Compound & Symmetry & Case & Theory & Remark & Result & experimental value \\
\hline
AuAl & P21/m & +1% uniaxial strain along [001] & mBEEF & - & theoretical VBM–CBM gap 0.00 eV & unstrained AuAl (monoclinic B31, P21/m): band gap = 0 eV (metallic, no gap) \\
NbWNi2Rh2 & Imm2 & - & GGA-PBEsol & - & average DOS within approximately ±0.2 eV of the Fermi level 1.203 states/eV per atom & - \\
BaPbI & R-3m & - & r²SCAN+D3(BJ) & - & K0 18 GPa & - \\
CoCu7 & Fm-3m & - & r²SCAN & not the ground state & average DOS within approximately ±0.2 eV of the Fermi level 0.332 states/eV per atom; spin polarization ratio near the Fermi energy -11.47 %; largest single-site spin moment (m_max) 1.803 Bohr magnetons & - \\